Calculations on Zr₂TiCu (P4/mmm) with PBEsol yield an a of 3.062 Å, a lattice parameter c of 7.727 Å, a volumetric mass density of 6.735 g/cm³ and a mean NN distance of 2.863 Å.
With r²SCAN, we obtain for Sc₆Al₂CN (Fm3̄m) (-2.4% strain applied along the [111] axis) an a of 8.859 Å, a volumetric mass density of 3.343 g/cm³, a mean NN distance of 2.387 Å, a shortest Sc–X distance (X in the first shell) of 2.207 Å, a longest Sc bond length in the first coordination shell of 2.223 Å and an average lateral strain of 0.448 %.